Simulation summary

Calculations on bis(ethylcyclopentadienyl)ruthenium adsorbed on a full inhibitor layer of (dimethylamino)trimethylsilane (bound by SiMe3(NMe2) + H* → SiC3H9* + C2H7N; 2.5 per nm²), less one molecule per cell, on (101) face of α-cristobalite (SiO2) bearing 4.9 single silanol groups per square nanometer (1.63 nm² cell, gas at 10 Pa) with transition-state theory on ωB97M-V//r2SCAN+rVV10 (remark: not checked against measurements; with estimated vibrations) yield a log10 of the equilibrium fractional coverage by the intact molecule at 250 °C, ignoring reactions of -6.2.